Calculated properties

crystal; space group; case; method; remark; effective mass of electrons [m_e]; observed
C₁₄H₈O₂; P2₁/c, No. 14; external pressure of 1 GPa; MS1; -; 2.75; -
Mg₆SeS₂Te₃; P31m, No. 157; (0001) biaxial strain, ε = -0.5%; DFT (r2SCAN); -; 0.25; -
C₁₀H₁₄O₄Pt; P-1, No. 2; -; HSE12; doubtful; 2.49; -
mercury selenide; Pnma, No. 62; -; r2SCAN+rVV10; -; 0.27; HgSe (zinc blende, F-43m): electron mass 0.03 m_e
K₄HClBr₂; P2/m, No. 10; -; DFT-PBEsol; doubtful; 0.83; -
SrNiF₄; Cmcm, No. 63; -; WC; doubtful; 1.56; -
bromine azide; Cmc2₁, No. 36; external pressure of 4 GPa; r2SCAN+D3(BJ); -; 1.34; -
MgZn₄STe₄; I-4m2, No. 119; +3% [110] uniaxial strain; DFT (r2SCAN); -; 0.15; -